Compound, Symmetry, System, Method, Density of electronic states g(E) within roughly 0.4 eV on either side of the Fermi level [states/eV per atom]
Au6AgIn2Sb, Cm, "neutral Au vacancy (next to 1 Ag, 5 Au, 3 In and 1 Sb), 30-atom cell", DFT-PBEsol, 0.335